crystal  symmetry  case  theory  result
ordered W0.5Mo0.5  Cmme  (010) surface plane, 8.9 Å thick film  DFT-PBEsol  density of states within about 0.2 eV of the Fermi energy 0.805 states/eV per atom
CoPtAuCu  Pmm2  (110) surface plane, 4.4 Å thick film  DFT-PBE  density of states within about 0.2 eV of the Fermi energy 0.945 states/eV per atom; spin polarization around the Fermi energy -64.75 %; maximum local spin moment 2.034 μB
Mn3Sn  P6_3/mmc  (0001) surface plane, 4.2 Å thick film  DFT-PBE  density of states within about 0.2 eV of the Fermi energy 1.335 states/eV per atom; spin polarization around the Fermi energy 15.93 %; maximum local spin moment 2.685 μB
WCoSi  Pnma  (100) surface plane, 12.0 Å thick film  PW91  density of states within about 0.2 eV of the Fermi energy 0.848 states/eV per atom